Calculated properties

r²SCAN+rVV10 gives tetragonal ThSeS [#129] a magnetic moment of 0.00 μB/atom.

HSE06 hybrid DFT gives LiZnAuS2 [Pccm] a calculated least direct gap of 3.12 eV.